Ge vacancy near the SiO2/Si0.75Ge0.25(110) interface (Si0.75Ge0.25 strained to Si), 4.6 Å deep in Si0.75Ge0.25, measured from interface 2, 4-fold coordinated by Si by TASK (remark: one site in one model; a metastable level in HSE06; the defect moves or rebonds away from this site; a nearby site is lower; a lower state of another sort isn't counted; the same calculation in HSE06 missed its lab check) -> transition level above valence band of Si0.75Ge0.25 (+1/0) 0.23 eV